| crystal | symmetry | case | theory | defect formation energy [eV] |
|---|---|---|---|---|
| Ba2PdCuAl6 | R-3m | neutral Cu vacancy, 40-atom cell, from the pure elements | MACE-MPA-0 (machine-learned potential) | 1.4 |